Q: What does r2SCAN+rVV10 give for one Mo atom on free-standing graphene with a trivacancy (where it lands)?
A: The Bader charge of Mo is 1.48 e, the Hirshfeld moment of Mo is 1.43 μB, the net spin moment is 1.01 μB and the shortest Mo-C distance is 2.06 Å.

Q: What does r2SCAN on r2SCAN+rVV10 geometries give for a surface Mo atom (bonded to 10 Mo, and to C of the adsorbate; level with the adsorbate-free surface's top heavy atom) beside the adsorbed product of the step Ru(dmbd)(CO)3 → Ru(dmbd)(CO)2* + CO* (dmbd = 2,3-dimethylbutadiene) on pristine molybdenum (110) substrate (0.89 nm⁻² coverage) (remark: the product may have lower forms)?
A: The Bader charge of Mo (ground state) is 0.30 e and the Bader charge of Mo (with the core hole, counting its charge) is -0.17 e.

Task: estimate the r²SCAN result for a Mo atom (bonded to 2 O at 2.15 to 2.35 Å and 6 Mo at 2.65 to 3.08 Å; in the electrode's outer plane) in a stack of monoclinic HfO2(010) between Mo(110) electrodes (remark: one small model of the interface).
Answer: Bader charge of Mo (ground state) 0.34 e

Task: estimate the r²SCAN result for a $\mathrm{F_{S}}$ center in 2H-molybdenum disulfide (2H polytype, at the measured lattice, charge -1, atom: Mo with 1 F at 2.16 Å and 5 S at 2.39 to 2.41 Å, 2.2 Å from the defect).
Answer: Bader charge of Mo (ground state) 1.32 e and change in the Bader charge of Mo (from the perfect crystal) 0.06 e